## zinc-blende GaN
PBE0 results
computed band gap: 3.6 eV
lab value: band gap = 3.23 eV (β, 300 K, direct)

## ordered Sc0.8Al0.2N (space group I4/mmm), at 10 GPa
HSE results
computed band gap: 1.0 eV